{"formula": "H2Cd2O3", "case": "ultrathin sheet", "xc": "BLYP", "ionisation energy [eV]": 3.62}
{"formula": "Sc2Ti2Sn2N", "sg": "I4/mmm", "xc": "WC", "cell volume per atom [Å^3/atom]": 18.1}